Calculated properties

tetragonal Ag2 Cu1 Ga1 S4 (I4̄2m); DFT-r2SCAN; density ρ 4.82 g/cm^3; energy above the convex hull of competing phases 74 meV per atom; cohesive energy Ec 3.38 eV atom⁻¹; electronic DOS g(EF) 0.71 per eV per atom
orthorhombic As2 Ga1 In1 (Pca2₁); r²SCAN+rVV10; density ρ 5.50 g/cm^3; energy above the convex hull of competing phases 12 meV per atom; cohesive energy Ec 3.33 eV atom⁻¹
CsHf6Te2Se2 (P-4m2); r²SCAN+rVV10; density ρ 8.80 g/cm^3; energy above the convex hull of competing phases 34 meV per atom; cohesive energy Ec 5.58 eV atom⁻¹; electronic DOS g(EF) 0.43 per eV per atom
orthorhombic Cd1 Na2 Se4 Si1 (Pmn2₁); DFT-r2SCAN; density ρ 3.69 g/cm^3; cohesive energy Ec 3.16 eV atom⁻¹
trigonal C1 Hf2 Sn2 (P3̄m1); DFT-r2SCAN; density ρ 9.76 g/cm^3; cohesive energy Ec 5.83 eV atom⁻¹; electronic DOS g(EF) 0.743 per eV per atom
monoclinic Bi3 La1 S6 (P2₁/m); r²SCAN+rVV10; density ρ 6.13 g/cm^3; energy above the convex hull of competing phases 3 meV per atom; cohesive energy Ec 4.01 eV atom⁻¹
tetragonal Be1 Mg2 Te4 Zn1 (I4̄2m); DFT-r2SCAN; density ρ 4.47 g/cm^3; energy above the convex hull of competing phases 39 meV per atom; cohesive energy Ec 2.97 eV atom⁻¹
rhombohedral K1 N4 Zr3 (R3̄m); DFT-r2SCAN; density ρ 5.60 g/cm^3; energy above the convex hull of competing phases 17 meV per atom; cohesive energy Ec 6.26 eV atom⁻¹; electronic DOS g(EF) 0.18 per eV per atom
monoclinic Ga1 La2 N3 (C2/c); DFT-r2SCAN; density ρ 6.92 g/cm^3; energy above the convex hull of competing phases -26 meV per atom; cohesive energy Ec 5.44 eV atom⁻¹; vs measured: Ga1 La2 N3 (phase not stated): density 6.97 g/cm³ (167 K, calculated from X-ray cell)
triclinic Al2 Li1 Mg2 O48 Rb1 Si16 V4 (P1̄); DFT-r2SCAN; density ρ 2.79 g/cm^3; energy above the convex hull of competing phases 31 meV per atom; cohesive energy Ec 6.19 eV atom⁻¹
monoclinic Al7 Nb1 O48 Ta16 (Cm); DFT-r2SCAN; density ρ 8.41 g/cm^3; cohesive energy Ec 7.14 eV atom⁻¹
tetragonal Co1 Ga5 Tm1 (P4/mmm); DFT-r2SCAN; density ρ 8.27 g/cm^3; energy above the convex hull of competing phases -9 meV per atom; electronic DOS g(EF) 0.25 per eV per atom